Calculated properties

formula	symmetry	case	theory	remark	result
BiSbTe₃	#160	two-dimensional crystal, layer count 2	PET-OMAD-S+D3(BJ) (machine-learned potential)	-	cleavage energy 0.76 J/m2
PtAgCu₂	#25	-	DFT-LDA	-	density of states within about 0.2 eV of the Fermi level 0.353 states/eV per atom; mean Fermi velocity 6.917 10⁵ m/s
Pb₂Si₄C₅Ge	#8	-	PET-OMat-S (machine-learned potential)	-	elastic Debye temperature 504.1 K
ThOs2Si2	I4/mmm	(100) surface, 6.3 Å film	PET-OMat-S (machine-learned potential)	-	surface energy 2.15 J/m2
ordered Mg₀.₆Zn₀.₄O	#71	(010) slab, 4.2 Å thick	GGA-PBEsol	-	electron affinity 2.87 eV
HfGeSi₄N₈	#82	-	HSE06@PBE	-	computed widest gap near the Fermi level 3.860 eV; computed gap between filled and empty levels 3.860 eV
CrMnTe₂	#123	-	PET-OMat-S (machine-learned potential)	-	formation energy -0.05 eV/atom
rhombohedral Sb	#166	(0001) slab, 14.7 Å thick	LDA (VWN)	doubtful: it includes the strain energy of another functional's geometry	surface energy 0.36 J/m2